Calculated properties

According to LDA on r²SCAN+rVV10 geometries, a free-standing (111) slab of monoclinic (P21/c) HfO₂ with 6 cation layers (bare, doped with 1 Ti for Hf per 49 Å² cell, dopants in the outermost cation layer) (remark: the same calculation in r2SCAN+rVV10 missed its lab check) has an energy of Ti segregation from the film's central layers (negative if exothermic) of -0.303 eV per Ti.